First-principles data

At the PBEsol on HSE06 geometries level, Zn at the Ga position in β-Ga2O3 (space group C2/m) (charge 0, spin 1/2, on the Ga site with 4 O at a mean 1.84 Å, about Cs symmetry, nucleus: Ga with 6 O at 1.94 to 2.09 Å, 3.71 Å from the atom with the most spin) (remark: the isotropic part lacks core polarization) shows a ⁶⁹Ga isotropic hyperfine coupling of -7.20 MHz and an anisotropic part (A∥ − a_iso)/2 of the ⁶⁹Ga hyperfine interaction of 0.05 MHz.